Relaxed structures from a DFT study of the reaction N-H* + N-Ta(NH2)4* → (N)2Ta(NH2)3* + NH3 (condensation; following N-H* + TaCl5 → N-TaCl4* + HCl and then N-TaCl4* + NH3 → N-TaCl3(NH2)* + HCl and then N-TaCl3(NH2)* + NH3 → N-TaCl2(NH2)2* + HCl and then N-TaCl2(NH2)2* + NH3 → N-TaCl(NH2)3* + HCl and then N-TaCl(NH2)3* + NH3 → N-Ta(NH2)4* + HCl; the grafted Ta is bonded to one N of the surface) on AlN(10-10), with one NH2 on each top Al and one H on each top N

They can include metastable forms and reference structures, such as a clean host or a free molecule. Learned potentials proposed many of the starting structures, and made any amorphous part.

A slab (Al48Cl2H39N62Ta), relaxed in r2SCAN+rVV10 with the first 72 atoms held:
152
Lattice="10.556 0 0 -4.6852 8.7729 0 0 0 30" pbc="T T F"
H 1.182 0.505 6
H 3.92 1.971 6
H 6.657 3.428 6
H -1.161 4.895 6
H 1.577 6.352 6
H 4.315 7.818 6
H 2.739 0.37 6.476
H 5.476 1.83 6.475
H 8.215 3.294 6.476
H 0.396 4.754 6.476
H 3.135 6.218 6.476
H 5.872 7.679 6.476
N 1.778 0.233 6.77
N 4.515 1.695 6.77
N 7.253 3.156 6.77
N -0.566 4.62 6.77
N 2.173 6.081 6.771
N 4.91 7.544 6.77
H 8.093 1.277 7.665
H 0.274 2.738 7.665
H 3.012 4.201 7.665
H 5.75 5.662 7.665
H -2.068 7.125 7.665
H 0.67 8.586 7.665
Al 1.391 0.721 8.49
Al 4.128 2.183 8.49
Al 6.866 3.645 8.49
Al -0.952 5.107 8.49
Al 1.786 6.569 8.49
Al 4.524 8.031 8.49
N 8.298 0.921 8.608
N 0.48 2.384 8.607
N 3.218 3.846 8.607
N 5.956 5.308 8.607
N -1.863 6.77 8.607
N 0.875 8.232 8.607
N 3.023 0.95 9.423
N 5.761 2.412 9.423
N -2.057 3.875 9.423
N 0.681 5.337 9.423
N 3.418 6.799 9.423
N -4.4 8.261 9.423
Al 6.633 0.752 9.457
Al 9.371 2.214 9.457
Al 1.553 3.676 9.457
Al 4.29 5.138 9.457
Al 7.028 6.6 9.457
Al -0.79 8.062 9.457
Al 0.003 0.001 11.213
N 6.924 0.212 11.232
Al 2.741 1.463 11.213
N -0.894 1.674 11.232
Al 5.479 2.925 11.213
N 1.844 3.136 11.232
Al -2.339 4.387 11.213
N 4.581 4.598 11.232
Al 0.398 5.849 11.213
N -3.237 6.06 11.232
Al 3.136 7.311 11.213
N -0.499 7.522 11.232
Al 5.278 0.001 12.131
N 1.648 0.214 12.116
Al 8.016 1.463 12.131
N 4.386 1.676 12.116
Al 0.198 2.925 12.131
N 7.124 3.138 12.116
Al 2.936 4.387 12.131
N -0.694 4.6 12.116
Al 5.673 5.849 12.131
N 2.043 6.062 12.116
Al -2.145 7.311 12.131
N 4.781 7.524 12.116
Al 1.37 0.732 13.908
N 8.295 0.943 13.921
Al 4.106 2.192 13.905
N 0.478 2.406 13.918
Al 6.844 3.655 13.904
N 3.214 3.867 13.917
Al -0.971 5.121 13.906
N 5.95 5.33 13.917
Al 1.766 6.58 13.908
N -1.865 6.795 13.92
Al 4.501 8.042 13.908
N 0.872 8.253 13.921
Al 6.649 0.727 14.819
N 3.014 0.941 14.808
Al -1.165 2.194 14.815
N 5.755 2.4 14.8
Al 1.57 3.659 14.819
N -2.062 3.865 14.799
Al 4.303 5.117 14.821
N 0.674 5.332 14.808
Al -3.515 6.583 14.814
N 3.411 6.794 14.813
Al -0.771 8.042 14.83
N 6.144 8.258 14.814
Al 10.537 0.018 16.592
N 6.939 0.212 16.615
Al 2.735 1.489 16.585
N -0.89 1.681 16.616
Al 5.454 2.94 16.573
N 1.846 3.139 16.601
Al -2.354 4.419 16.568
N 4.581 4.595 16.601
Al 0.39 5.874 16.59
N -3.234 6.07 16.593
Al 3.12 7.315 16.599
N -0.487 7.531 16.621
N 1.647 0.204 17.431
N 4.401 1.645 17.427
N 7.128 3.124 17.412
N -0.696 4.588 17.42
N 2.054 6.023 17.441
N 4.792 7.491 17.448
Al 8.012 1.475 17.479
Al 0.22 2.937 17.53
Al 5.7 5.807 17.532
Al -2.131 7.294 17.532
Al 2.957 4.352 17.562
Al 0.617 8.759 17.578
H 6.881 3.5 18.342
H 1.513 0.463 18.409
H 4.172 2.02 18.363
H -0.903 4.957 18.36
H 1.886 6.366 18.397
H 4.63 7.67 18.444
N 3.313 3.737 19.238
N 6.089 5.236 19.218
N -1.832 6.802 19.247
N 8.396 1.234 19.339
N 0.341 2.578 19.331
N 0.991 8.311 19.29
H 9.315 1.715 19.539
H 7.044 5.372 19.529
H 4.243 3.944 19.587
H -0.92 7.017 19.63
H 8.511 0.263 19.663
H 1.2 2.175 19.688
H 0.191 3.394 19.921
H 7.687 1.569 20.002
H 2.671 3.982 19.983
H 5.482 5.488 19.989
H -2.5 6.922 19.995
Cl 3.736 7.152 20.755
Ta 1.308 7.914 21.009
H 3.491 0.069 21.273
Cl 0.903 5.545 21.286
N -0.408 8.486 21.797
N 6.948 0.669 21.956
H 7.918 0.649 22.236
H 6.451 1.4 22.44
H -0.635 8.463 22.783

A slab (Al48ClH41N63Ta), relaxed in r2SCAN+rVV10 with the first 72 atoms held:
154
Lattice="10.556 0 0 -4.6852 8.7729 0 0 0 30" pbc="T T F"
H 1.182 0.505 6
H 3.92 1.971 6
H 6.657 3.428 6
H -1.161 4.895 6
H 1.577 6.352 6
H 4.315 7.818 6
H 2.739 0.37 6.476
H 5.476 1.83 6.475
H 8.215 3.294 6.476
H 0.396 4.754 6.476
H 3.135 6.218 6.476
H 5.872 7.679 6.476
N 1.778 0.233 6.77
N 4.515 1.695 6.77
N 7.253 3.156 6.77
N -0.566 4.62 6.77
N 2.173 6.081 6.771
N 4.91 7.544 6.77
H 8.093 1.277 7.665
H 0.274 2.738 7.665
H 3.012 4.201 7.665
H 5.75 5.662 7.665
H -2.068 7.125 7.665
H 0.67 8.586 7.665
Al 1.391 0.721 8.49
Al 4.128 2.183 8.49
Al 6.866 3.645 8.49
Al -0.952 5.107 8.49
Al 1.786 6.569 8.49
Al 4.524 8.031 8.49
N 8.298 0.921 8.608
N 0.48 2.384 8.607
N 3.218 3.846 8.607
N 5.956 5.308 8.607
N -1.863 6.77 8.607
N 0.875 8.232 8.607
N 3.023 0.95 9.423
N 5.761 2.412 9.423
N -2.057 3.875 9.423
N 0.681 5.337 9.423
N 3.418 6.799 9.423
N -4.4 8.261 9.423
Al 6.633 0.752 9.457
Al 9.371 2.214 9.457
Al 1.553 3.676 9.457
Al 4.29 5.138 9.457
Al 7.028 6.6 9.457
Al -0.79 8.062 9.457
Al 0.003 0.001 11.213
N 6.924 0.212 11.232
Al 2.741 1.463 11.213
N -0.894 1.674 11.232
Al 5.479 2.925 11.213
N 1.844 3.136 11.232
Al -2.339 4.387 11.213
N 4.581 4.598 11.232
Al 0.398 5.849 11.213
N -3.237 6.06 11.232
Al 3.136 7.311 11.213
N -0.499 7.522 11.232
Al 5.278 0.001 12.131
N 1.648 0.214 12.116
Al 8.016 1.463 12.131
N 4.386 1.676 12.116
Al 0.198 2.925 12.131
N 7.124 3.138 12.116
Al 2.936 4.387 12.131
N -0.694 4.6 12.116
Al 5.673 5.849 12.131
N 2.043 6.062 12.116
Al -2.145 7.311 12.131
N 4.781 7.524 12.116
Al 1.37 0.732 13.908
N 8.296 0.943 13.92
Al 4.106 2.192 13.906
N 0.477 2.406 13.919
Al 6.844 3.655 13.904
N 3.215 3.867 13.917
Al -0.971 5.121 13.906
N 5.95 5.331 13.918
Al 1.766 6.58 13.908
N -1.866 6.795 13.919
Al 4.501 8.041 13.909
N 0.873 8.254 13.92
Al 6.649 0.727 14.82
N 3.013 0.942 14.808
Al -1.165 2.193 14.817
N 5.755 2.401 14.801
Al 1.57 3.658 14.818
N -2.063 3.864 14.798
Al 4.304 5.117 14.822
N 0.675 5.332 14.806
Al -3.514 6.583 14.814
N 3.411 6.793 14.814
Al -0.771 8.043 14.827
N 6.144 8.258 14.817
Al 10.539 0.018 16.596
N 6.941 0.213 16.613
Al 2.734 1.486 16.586
N -0.889 1.682 16.621
Al 5.455 2.939 16.575
N 1.847 3.138 16.602
Al -2.355 4.417 16.566
N 4.582 4.595 16.603
Al 0.389 5.878 16.585
N -3.233 6.068 16.593
Al 3.118 7.317 16.6
N -0.49 7.532 16.613
N 1.649 0.2 17.44
N 4.399 1.647 17.426
N 7.129 3.122 17.418
N -0.698 4.591 17.414
N 2.051 6.026 17.443
N 4.791 7.49 17.448
Al 8.011 1.47 17.486
Al 0.219 2.944 17.526
Al 5.701 5.808 17.531
Al -2.126 7.289 17.532
Al 2.955 4.357 17.558
Al 0.618 8.754 17.582
H 6.884 3.495 18.349
H -0.909 4.975 18.348
H 1.505 0.468 18.415
H 4.187 2.001 18.37
H 1.874 6.382 18.394
H 4.632 7.666 18.445
N 3.295 3.763 19.249
N 6.088 5.253 19.224
N -1.782 6.767 19.241
N 8.418 1.209 19.34
N 0.375 2.598 19.33
N 0.981 8.323 19.284
H 9.337 1.673 19.545
H 7.046 5.382 19.53
H 8.528 0.231 19.642
H 4.228 3.965 19.597
H -0.874 7.082 19.573
H 1.281 2.282 19.662
H 0.161 3.401 19.915
H 7.725 1.522 20.037
H 2.653 4.066 19.972
H 5.485 5.531 19.989
H -2.434 6.929 19.997
Cl 3.726 7.142 20.788
Ta 1.288 7.979 21.039
H 3.475 0.184 21.256
N 1.048 6.01 21.512
H 1.803 5.385 21.751
H 0.156 5.607 21.758
N -0.468 8.518 21.78
N 6.988 0.766 21.918
H 7.917 0.664 22.302
H 6.484 1.479 22.427
H -0.731 8.447 22.755

A slab (Al48ClH41N63Ta), relaxed in r2SCAN+rVV10 with the first 72 atoms held:
154
Lattice="10.556 0 0 -4.6852 8.7729 0 0 0 30" pbc="T T F"
H 1.182 0.505 6
H 3.92 1.971 6
H 6.657 3.428 6
H -1.161 4.895 6
H 1.577 6.352 6
H 4.315 7.818 6
H 2.739 0.37 6.476
H 5.476 1.83 6.475
H 8.215 3.294 6.476
H 0.396 4.754 6.476
H 3.135 6.218 6.476
H 5.872 7.679 6.476
N 1.778 0.233 6.77
N 4.515 1.695 6.77
N 7.253 3.156 6.77
N -0.566 4.62 6.77
N 2.173 6.081 6.771
N 4.91 7.544 6.77
H 8.093 1.277 7.665
H 0.274 2.738 7.665
H 3.012 4.201 7.665
H 5.75 5.662 7.665
H -2.068 7.125 7.665
H 0.67 8.586 7.665
Al 1.391 0.721 8.49
Al 4.128 2.183 8.49
Al 6.866 3.645 8.49
Al -0.952 5.107 8.49
Al 1.786 6.569 8.49
Al 4.524 8.031 8.49
N 8.298 0.921 8.608
N 0.48 2.384 8.607
N 3.218 3.846 8.607
N 5.956 5.308 8.607
N -1.863 6.77 8.607
N 0.875 8.232 8.607
N 3.023 0.95 9.423
N 5.761 2.412 9.423
N -2.057 3.875 9.423
N 0.681 5.337 9.423
N 3.418 6.799 9.423
N -4.4 8.261 9.423
Al 6.633 0.752 9.457
Al 9.371 2.214 9.457
Al 1.553 3.676 9.457
Al 4.29 5.138 9.457
Al 7.028 6.6 9.457
Al -0.79 8.062 9.457
Al 0.003 0.001 11.213
N 6.924 0.212 11.232
Al 2.741 1.463 11.213
N -0.894 1.674 11.232
Al 5.479 2.925 11.213
N 1.844 3.136 11.232
Al -2.339 4.387 11.213
N 4.581 4.598 11.232
Al 0.398 5.849 11.213
N -3.237 6.06 11.232
Al 3.136 7.311 11.213
N -0.499 7.522 11.232
Al 5.278 0.001 12.131
N 1.648 0.214 12.116
Al 8.016 1.463 12.131
N 4.386 1.676 12.116
Al 0.198 2.925 12.131
N 7.124 3.138 12.116
Al 2.936 4.387 12.131
N -0.694 4.6 12.116
Al 5.673 5.849 12.131
N 2.043 6.062 12.116
Al -2.145 7.311 12.131
N 4.781 7.524 12.116
Al 1.37 0.733 13.909
N 8.295 0.945 13.923
Al 4.106 2.194 13.905
N 0.477 2.406 13.923
Al 6.845 3.656 13.904
N 3.211 3.867 13.919
Al -0.969 5.121 13.906
N 5.949 5.33 13.917
Al 1.766 6.581 13.908
N -1.868 6.794 13.918
Al 4.502 8.044 13.908
N 0.871 8.253 13.919
Al 6.645 0.727 14.818
N 3.013 0.945 14.808
Al -1.166 2.192 14.821
N 5.754 2.402 14.8
Al 1.568 3.657 14.827
N -2.061 3.864 14.798
Al 4.302 5.119 14.818
N 0.676 5.332 14.807
Al -3.516 6.584 14.812
N 3.413 6.797 14.811
Al -0.775 8.044 14.823
N -4.412 8.26 14.818
Al 10.544 0.014 16.599
N 6.932 0.214 16.613
Al 2.736 1.486 16.587
N -0.894 1.672 16.63
Al 5.451 2.945 16.572
N 1.84 3.132 16.62
Al -2.352 4.422 16.566
N 4.571 4.596 16.598
Al 0.389 5.883 16.586
N 7.312 6.067 16.589
Al 3.124 7.325 16.595
N -0.497 7.534 16.606
N 1.661 0.195 17.434
N 4.398 1.654 17.429
N 7.126 3.131 17.409
N -0.686 4.584 17.413
N 2.054 6.043 17.432
Al 7.994 1.475 17.478
Al 0.205 2.929 17.543
Al 5.692 5.8 17.528
Al -2.127 7.272 17.53
N 4.798 7.493 17.453
Al 2.943 4.37 17.553
Al 0.605 8.75 17.578
H 6.955 3.542 18.341
H -0.9 4.991 18.337
H 1.543 0.427 18.421
H 4.243 2.027 18.376
H 1.863 6.387 18.385
H 4.61 7.661 18.448
N 5.985 5.164 19.216
N -1.948 6.715 19.227
N 3.232 3.819 19.272
N 0.898 8.306 19.284
N 8.289 1.23 19.354
N 0.235 2.597 19.358
H 5.301 4.474 19.514
H 9.134 1.803 19.588
H 8.478 0.271 19.677
H 2.49 3.255 19.667
H -2.553 6.037 19.667
H 0.769 1.877 19.827
H -1.184 6.969 19.834
H 0.307 3.431 19.935
H 3.402 4.565 19.94
H 7.522 1.489 19.988
H 6.038 5.829 19.978
Cl 3.641 7.114 20.734
Ta 1.188 7.911 21.029
H -1.392 8.659 21.264
N 0.973 5.914 21.418
H 1.738 5.263 21.505
H 0.132 5.528 21.823
N -0.581 8.371 21.79
N 6.853 0.669 21.98
H 7.79 0.591 22.347
H 6.35 1.393 22.472
H -0.82 8.292 22.771

A slab (Al48ClH41N63Ta), relaxed in r2SCAN+rVV10 with the first 72 atoms held:
154
Lattice="10.556 0 0 -4.6852 8.7729 0 0 0 30" pbc="T T F"
H 1.182 0.505 6
H 3.92 1.971 6
H 6.657 3.428 6
H -1.161 4.895 6
H 1.577 6.352 6
H 4.315 7.818 6
H 2.739 0.37 6.476
H 5.476 1.83 6.475
H 8.215 3.294 6.476
H 0.396 4.754 6.476
H 3.135 6.218 6.476
H 5.872 7.679 6.476
N 1.778 0.233 6.77
N 4.515 1.695 6.77
N 7.253 3.156 6.77
N -0.566 4.62 6.77
N 2.173 6.081 6.771
N 4.91 7.544 6.77
H 8.093 1.277 7.665
H 0.274 2.738 7.665
H 3.012 4.201 7.665
H 5.75 5.662 7.665
H -2.068 7.125 7.665
H 0.67 8.586 7.665
Al 1.391 0.721 8.49
Al 4.128 2.183 8.49
Al 6.866 3.645 8.49
Al -0.952 5.107 8.49
Al 1.786 6.569 8.49
Al 4.524 8.031 8.49
N 8.298 0.921 8.608
N 0.48 2.384 8.607
N 3.218 3.846 8.607
N 5.956 5.308 8.607
N -1.863 6.77 8.607
N 0.875 8.232 8.607
N 3.023 0.95 9.423
N 5.761 2.412 9.423
N -2.057 3.875 9.423
N 0.681 5.337 9.423
N 3.418 6.799 9.423
N -4.4 8.261 9.423
Al 6.633 0.752 9.457
Al 9.371 2.214 9.457
Al 1.553 3.676 9.457
Al 4.29 5.138 9.457
Al 7.028 6.6 9.457
Al -0.79 8.062 9.457
Al 0.003 0.001 11.213
N 6.924 0.212 11.232
Al 2.741 1.463 11.213
N -0.894 1.674 11.232
Al 5.479 2.925 11.213
N 1.844 3.136 11.232
Al -2.339 4.387 11.213
N 4.581 4.598 11.232
Al 0.398 5.849 11.213
N -3.237 6.06 11.232
Al 3.136 7.311 11.213
N -0.499 7.522 11.232
Al 5.278 0.001 12.131
N 1.648 0.214 12.116
Al 8.016 1.463 12.131
N 4.386 1.676 12.116
Al 0.198 2.925 12.131
N 7.124 3.138 12.116
Al 2.936 4.387 12.131
N -0.694 4.6 12.116
Al 5.673 5.849 12.131
N 2.043 6.062 12.116
Al -2.145 7.311 12.131
N 4.781 7.524 12.116
Al 1.369 0.731 13.906
N 8.297 0.944 13.92
Al 4.107 2.192 13.905
N 0.477 2.406 13.919
Al 6.846 3.657 13.904
N 3.216 3.868 13.917
Al -0.971 5.12 13.907
N 5.951 5.331 13.917
Al 1.766 6.579 13.909
N -1.867 6.792 13.918
Al 4.5 8.041 13.908
N 0.872 8.253 13.919
Al 6.649 0.727 14.817
N 3.014 0.938 14.801
Al -1.166 2.194 14.817
N 5.758 2.402 14.798
Al 1.571 3.658 14.818
N -2.063 3.865 14.806
Al 4.306 5.118 14.821
N 0.675 5.33 14.809
Al -3.513 6.58 14.817
N 3.411 6.793 14.818
Al -0.772 8.039 14.825
N 6.144 8.255 14.815
Al 10.54 0.019 16.591
N 6.937 0.213 16.611
Al 2.733 1.486 16.575
N -0.89 1.68 16.618
Al 5.459 2.941 16.569
N 1.849 3.138 16.6
Al -2.352 4.415 16.579
N 4.59 4.601 16.602
Al 0.39 5.868 16.592
N -3.235 6.066 16.601
Al 3.111 7.317 16.604
N -0.491 7.521 16.609
N 1.65 0.199 17.429
N 4.398 1.649 17.402
N 7.13 3.115 17.429
N -0.693 4.583 17.432
N 2.054 6.02 17.45
Al 8.016 1.458 17.49
Al 0.226 2.932 17.532
Al 5.697 5.816 17.534
Al -2.124 7.291 17.539
N 4.785 7.499 17.456
Al 2.964 4.349 17.557
Al 0.601 8.758 17.563
H 4.174 2.004 18.346
H 1.516 0.469 18.405
H 6.895 3.494 18.358
H -0.891 4.952 18.375
H 1.864 6.343 18.409
H 4.639 7.719 18.444
N 3.377 3.743 19.224
N 6.074 5.291 19.245
N 8.443 1.192 19.345
N 0.394 2.535 19.322
N -1.832 6.784 19.258
N 0.939 8.376 19.276
H 9.402 1.599 19.516
H 4.325 3.931 19.531
H 1.291 2.187 19.647
H 7.025 5.472 19.555
H -0.915 7.041 19.617
H 8.433 0.229 19.747
H 0.214 3.333 19.929
H 7.794 1.658 19.985
H 2.759 3.982 19.991
H 5.455 5.526 20.01
H -2.478 7.044 19.992
Cl 1.175 5.592 20.976
Ta 1.337 8.107 21.015
H 5.851 2.027 21.069
N 3.404 7.715 21.123
H 3.647 6.736 21.221
N 6.24 1.248 21.583
H 3.954 8.23 21.803
N -0.247 7.875 22.262
H 6.385 1.535 22.544
H -0.68 6.99 22.477
H -0.808 8.639 22.61

A slab (Al48ClH41N63Ta), relaxed in r2SCAN+rVV10 with the first 72 atoms held:
154
Lattice="10.556 0 0 -4.6852 8.7729 0 0 0 30" pbc="T T F"
H 1.182 0.505 6
H 3.92 1.971 6
H 6.657 3.428 6
H -1.161 4.895 6
H 1.577 6.352 6
H 4.315 7.818 6
H 2.739 0.37 6.476
H 5.476 1.83 6.475
H 8.215 3.294 6.476
H 0.396 4.754 6.476
H 3.135 6.218 6.476
H 5.872 7.679 6.476
N 1.778 0.233 6.77
N 4.515 1.695 6.77
N 7.253 3.156 6.77
N -0.566 4.62 6.77
N 2.173 6.081 6.771
N 4.91 7.544 6.77
H 8.093 1.277 7.665
H 0.274 2.738 7.665
H 3.012 4.201 7.665
H 5.75 5.662 7.665
H -2.068 7.125 7.665
H 0.67 8.586 7.665
Al 1.391 0.721 8.49
Al 4.128 2.183 8.49
Al 6.866 3.645 8.49
Al -0.952 5.107 8.49
Al 1.786 6.569 8.49
Al 4.524 8.031 8.49
N 8.298 0.921 8.608
N 0.48 2.384 8.607
N 3.218 3.846 8.607
N 5.956 5.308 8.607
N -1.863 6.77 8.607
N 0.875 8.232 8.607
N 3.023 0.95 9.423
N 5.761 2.412 9.423
N -2.057 3.875 9.423
N 0.681 5.337 9.423
N 3.418 6.799 9.423
N -4.4 8.261 9.423
Al 6.633 0.752 9.457
Al 9.371 2.214 9.457
Al 1.553 3.676 9.457
Al 4.29 5.138 9.457
Al 7.028 6.6 9.457
Al -0.79 8.062 9.457
Al 0.003 0.001 11.213
N 6.924 0.212 11.232
Al 2.741 1.463 11.213
N -0.894 1.674 11.232
Al 5.479 2.925 11.213
N 1.844 3.136 11.232
Al -2.339 4.387 11.213
N 4.581 4.598 11.232
Al 0.398 5.849 11.213
N -3.237 6.06 11.232
Al 3.136 7.311 11.213
N -0.499 7.522 11.232
Al 5.278 0.001 12.131
N 1.648 0.214 12.116
Al 8.016 1.463 12.131
N 4.386 1.676 12.116
Al 0.198 2.925 12.131
N 7.124 3.138 12.116
Al 2.936 4.387 12.131
N -0.694 4.6 12.116
Al 5.673 5.849 12.131
N 2.043 6.062 12.116
Al -2.145 7.311 12.131
N 4.781 7.524 12.116
Al 1.37 0.732 13.908
N 8.296 0.943 13.921
Al 4.106 2.192 13.906
N 0.477 2.406 13.919
Al 6.844 3.655 13.904
N 3.215 3.867 13.917
Al -0.971 5.121 13.906
N 5.95 5.331 13.918
Al 1.766 6.581 13.908
N -1.866 6.795 13.919
Al 4.501 8.041 13.909
N 0.872 8.254 13.92
Al 6.649 0.727 14.82
N 3.013 0.942 14.808
Al -1.165 2.193 14.817
N 5.755 2.401 14.8
Al 1.57 3.658 14.818
N -2.063 3.863 14.798
Al 4.304 5.117 14.822
N 0.675 5.332 14.805
Al -3.514 6.583 14.814
N 3.411 6.794 14.814
Al -0.771 8.043 14.827
N 6.144 8.259 14.817
Al 10.538 0.017 16.596
N 6.941 0.213 16.614
Al 2.736 1.487 16.586
N -0.889 1.682 16.622
Al 5.454 2.939 16.574
N 1.846 3.138 16.602
Al -2.355 4.418 16.566
N 4.582 4.595 16.603
Al 0.39 5.879 16.585
N -3.233 6.069 16.593
Al 3.118 7.317 16.6
N -0.49 7.532 16.612
N 1.649 0.2 17.439
N 4.4 1.645 17.425
N 7.128 3.124 17.416
N -0.697 4.591 17.414
N 2.052 6.025 17.442
N 4.791 7.49 17.448
Al 8.01 1.472 17.486
Al 0.218 2.945 17.526
Al 5.701 5.809 17.53
Al -2.126 7.288 17.531
Al 2.955 4.357 17.558
Al 0.618 8.753 17.585
H 6.883 3.494 18.348
H -0.909 4.974 18.348
H 1.513 0.464 18.416
H 4.183 2.01 18.366
H 1.872 6.382 18.392
H 4.629 7.666 18.445
N 3.304 3.753 19.243
N 6.088 5.255 19.224
N -1.786 6.772 19.241
N 8.406 1.226 19.342
N 0.353 2.619 19.336
N 0.981 8.31 19.284
H 9.311 1.719 19.549
H 7.047 5.375 19.528
H 8.544 0.253 19.649
H 4.223 3.982 19.607
H -0.876 7.076 19.579
H 1.215 2.222 19.694
H 0.199 3.447 19.906
H 7.699 1.524 20.03
H 2.637 3.996 19.966
H 5.49 5.539 19.991
H -2.44 6.918 19.997
Cl 3.744 7.158 20.783
Ta 1.299 7.966 21.038
H 3.463 0.107 21.266
N 1.082 5.987 21.493
H 1.851 5.373 21.715
H 0.206 5.587 21.797
N -0.46 8.477 21.79
N 6.977 0.76 21.925
H 7.911 0.677 22.301
H 6.468 1.476 22.424
H -0.711 8.415 22.769

A slab (Al48H43N64Ta), relaxed in r2SCAN+rVV10 with the first 72 atoms held:
156
Lattice="10.556 0 0 -4.6852 8.7729 0 0 0 30" pbc="T T F"
H 1.182 0.505 6
H 3.92 1.971 6
H 6.657 3.428 6
H -1.161 4.895 6
H 1.577 6.352 6
H 4.315 7.818 6
H 2.739 0.37 6.476
H 5.476 1.83 6.475
H 8.215 3.294 6.476
H 0.396 4.754 6.476
H 3.135 6.218 6.476
H 5.872 7.679 6.476
N 1.778 0.233 6.77
N 4.515 1.695 6.77
N 7.253 3.156 6.77
N -0.566 4.62 6.77
N 2.173 6.081 6.771
N 4.91 7.544 6.77
H 8.093 1.277 7.665
H 0.274 2.738 7.665
H 3.012 4.201 7.665
H 5.75 5.662 7.665
H -2.068 7.125 7.665
H 0.67 8.586 7.665
Al 1.391 0.721 8.49
Al 4.128 2.183 8.49
Al 6.866 3.645 8.49
Al -0.952 5.107 8.49
Al 1.786 6.569 8.49
Al 4.524 8.031 8.49
N 8.298 0.921 8.608
N 0.48 2.384 8.607
N 3.218 3.846 8.607
N 5.956 5.308 8.607
N -1.863 6.77 8.607
N 0.875 8.232 8.607
N 3.023 0.95 9.423
N 5.761 2.412 9.423
N -2.057 3.875 9.423
N 0.681 5.337 9.423
N 3.418 6.799 9.423
N -4.4 8.261 9.423
Al 6.633 0.752 9.457
Al 9.371 2.214 9.457
Al 1.553 3.676 9.457
Al 4.29 5.138 9.457
Al 7.028 6.6 9.457
Al -0.79 8.062 9.457
Al 0.003 0.001 11.213
N 6.924 0.212 11.232
Al 2.741 1.463 11.213
N -0.894 1.674 11.232
Al 5.479 2.925 11.213
N 1.844 3.136 11.232
Al -2.339 4.387 11.213
N 4.581 4.598 11.232
Al 0.398 5.849 11.213
N -3.237 6.06 11.232
Al 3.136 7.311 11.213
N -0.499 7.522 11.232
Al 5.278 0.001 12.131
N 1.648 0.214 12.116
Al 8.016 1.463 12.131
N 4.386 1.676 12.116
Al 0.198 2.925 12.131
N 7.124 3.138 12.116
Al 2.936 4.387 12.131
N -0.694 4.6 12.116
Al 5.673 5.849 12.131
N 2.043 6.062 12.116
Al -2.145 7.311 12.131
N 4.781 7.524 12.116
Al 1.37 0.731 13.909
N 8.296 0.944 13.919
Al 4.106 2.193 13.906
N 0.478 2.406 13.919
Al 6.844 3.655 13.905
N 3.215 3.868 13.918
Al -0.972 5.12 13.905
N 5.951 5.331 13.918
Al 1.766 6.58 13.907
N -1.867 6.794 13.918
Al 4.502 8.042 13.909
N 0.872 8.254 13.918
Al 6.648 0.728 14.818
N 3.014 0.943 14.808
Al -1.165 2.193 14.817
N 5.754 2.402 14.802
Al 1.571 3.658 14.819
N -2.063 3.865 14.801
Al 4.306 5.117 14.822
N 0.674 5.33 14.802
Al -3.513 6.582 14.818
N 3.412 6.793 14.812
Al -0.773 8.043 14.824
N 6.145 8.257 14.817
Al 10.538 0.017 16.596
N 6.937 0.215 16.608
Al 2.734 1.486 16.586
N -0.888 1.682 16.617
Al 5.459 2.938 16.578
N 1.851 3.14 16.605
Al -2.354 4.414 16.572
N 4.587 4.597 16.606
Al 0.384 5.877 16.579
N -3.233 6.067 16.6
Al 3.116 7.322 16.595
N -0.494 7.531 16.607
N 1.648 0.201 17.438
N 4.399 1.648 17.43
N 7.132 3.116 17.423
N -0.695 4.588 17.419
N 2.047 6.029 17.429
Al 8.016 1.459 17.49
Al 0.221 2.939 17.53
Al 5.699 5.816 17.534
Al -2.124 7.293 17.537
N 4.787 7.493 17.452
Al 2.957 4.368 17.552
Al 0.616 8.748 17.582
H 1.496 0.473 18.412
H 4.198 1.986 18.379
H 6.898 3.491 18.354
H -0.896 4.972 18.356
H 1.835 6.395 18.37
H 4.618 7.691 18.446
N 6.113 5.272 19.229
N 8.421 1.147 19.327
N 0.407 2.558 19.324
N 3.297 3.864 19.266
N -1.777 6.789 19.252
N 0.966 8.274 19.268
H 9.356 1.562 19.536
H 7.072 5.429 19.519
H 1.342 2.305 19.627
H 4.237 3.922 19.638
H -0.864 7.116 19.569
H 8.447 0.139 19.659
H 0.158 3.337 19.929
H 7.748 1.525 20.005
H 2.64 4.135 19.989
H 5.521 5.486 20.02
H -2.422 6.976 20.008
H 3.58 6.452 20.113
N 3.524 7.367 20.557
Ta 1.452 7.875 20.979
N 1.268 5.848 21.327
H 4.17 7.334 21.341
H -1.04 8.772 21.535
H 2.029 5.309 21.716
H 0.392 5.481 21.677
N 7.101 0.652 21.949
N -0.252 8.308 21.964
H 8.09 0.701 22.149
H 6.602 1.264 22.578
H -0.43 8.206 22.954
